Simulation summary

- CuFeCl$_3$Br in P1, #1, neutral Fe-on-Cu antisite (Fe$_\text{Cu}$), 24-atom cell: HSE06 calculated energy gap between occupied and unoccupied states 0.862 eV, total spin moment m$_s$ of the cell 3 μ_B, max. atomic spin moment m$_s$ 3.957 μ_B
- GdTaO$_4$ in P2/c, #13, Cr dopant on a Ta site (Cr$_\text{Ta}$), 1 in 4: DD-r²SCANH calculated energy gap between occupied and unoccupied states 2.887 eV, total spin moment m$_s$ of the cell 29 μ_B, max. atomic spin moment m$_s$ 6.961 μ_B
- In$_5$Ga$_2$PSb$_6$ in Cm, #8: r²SCANh calculated energy gap between occupied and unoccupied states 0.176 eV
- MgHg$_2$ZnTe$_4$ in R3m, #160: LDA calculated energy gap between occupied and unoccupied states 0.000 eV
- Hg5Zn2Te7 in F222: MS2 calculated energy gap between occupied and unoccupied states 0.000 eV
- VMoO$_5$ in P4/n, #85, Sb dopant on a vanadium site (Sb$_\text{V}$), 1 in 4: revPBE0 calculated energy gap between occupied and unoccupied states 1.846 eV, total spin moment m$_s$ of the cell 2 μ_B, max. atomic spin moment m$_s$ 0.758 μ_B
- BaInTaO$_5$ in C2/c, #15, neutral vacant Ba site (Va$_\text{Ba}$), 32-atom cell: DD-RSH-CAM calculated energy gap between occupied and unoccupied states 3.794 eV, total spin moment m$_s$ of the cell 2 μ_B, max. atomic spin moment m$_s$ 0.731 μ_B
- Ba$_3$Ru$_2$NiO$_9$ in P-3m1, #164, Co dopant on a Ru site (Co$_\text{Ru}$), 1 in 4: r²SCAN+rVV10 (remark: not the ground state) calculated energy gap between occupied and unoccupied states 0.000 eV
- In$_3$Ga$_3$PSb$_5$ in Cm, #8, neutral H interstitial defect (H$_\text{i}$), 36-atom cell: r²SCAN+SOC calculated energy gap between occupied and unoccupied states 0.000 eV
- Mg2Hg3Zn2SbTe6 in P1, far pair: r²SCAN calculated energy gap between occupied and unoccupied states 0.000 eV
- SnGe15 in R3m, neutral Ge vacancy (site 14 of 15), 48-atom cell: r²SCAN calculated energy gap between occupied and unoccupied states 0.000 eV
- In$_5$Al$_3$PSb$_7$ in Pm, #6, neutral vacant In site (Va$_\text{In}$) (site 5 of 5), 32-atom cell: r²SCAN calculated energy gap between occupied and unoccupied states 0.000 eV